| crystal | symmetry | case | experiment | method | result |
|---|---|---|---|---|---|
| ThMnSbN | P4/nmm, no. 129 | - | - | r²SCAN | formation energy -1.26 eV/atom |
| indium sulfide (In₂S₃) | P3₁12, no. 151 | temperature: 300, bands: hse06, carriers: electrons, doping: 19 | - | phonons at Γ and the response to a field (r2SCAN) | static permittivity, as AMSET was given it 24.5; polar phonon's effective energy 28 meV |
| MgZnGe₂As₄ | I-4, no. 82 | - | - | r2SCAN+rVV10 | volume 23.4 Å³/atom |
| (As₂)(S₆)₂(As₄O₆)₂ (01-15) | R-3m, no. 166 | - | - | r2SCAN+rVV10 | surface energy 0.12 J/m2 |
| CuNiSe2 | P-3m1 | - | - | r²SCAN | magnetic moment 0.27 μB/atom |
| Pb₇Mn₂Si₆O₂₁ | P-1, no. 2 | - | - | HSE | theoretical band gap 3.75 eV |
| cesium copper sulfide (CsCu₄S₃) | P4/mmm, no. 123 | - | - | r²SCAN | resistivity at 300 K of a square wire 8 nm wide in r2SCAN 90.6 μΩ cm |
| Fe-Zn compound Fe₃Zn | Pm-3m, no. 221 | - | - | revTPSS | magnetic moment 1.81 μB/atom |
| Ge2AsSe | R-3m | - | - | r²SCAN | magnetic moment 0.00 μB/atom |
| zinc-blende ZnS | F-43m | temperature: 300, grain: 20 | thermal conductivity = 26.6 W/(m K) (sphalerite) | r²SCAN | lattice thermal conductivity in its best direction at 300 K by the Boltzmann equation in r2SCAN 36.10 W/(m K); mean lattice thermal conductivity with one isotope of each element at 300 K by the Boltzmann equation in r2SCAN 40.66 W/(m K); share of the heat-carrying phonons' scattering that is by four-phonon collisions at 300 K by the Boltzmann equation in r2SCAN 18.6 %; free path beyond which half of the heat is carried at 300 K by the Boltzmann equation in r2SCAN 290.8 nm; lattice thermal conductivity along a at 300 K by the Boltzmann equation in r2SCAN 36.10 W/(m K); lattice thermal conductivity along b at 300 K by the Boltzmann equation in r2SCAN 36.10 W/(m K) |
| Cd₄AsP₃ | P2₁, no. 4 | temperature: 600, bands: hse06, carriers: holes, doping: 19 | - | perturbation theory (r2SCAN) | electronic permittivity, as AMSET was given it 14.5 |
| manganese iron aluminum nitride (MnFeAl₄N₆) | R3m, no. 160 | - | - | r²SCAN | chroma C* 4; lightness L* 57; redness a* 0.00; yellowness b* 4; least plasma energy over polarisations 0.06 eV; ratio of the second-greatest to the greatest of the three principal plasma energies 0.37 |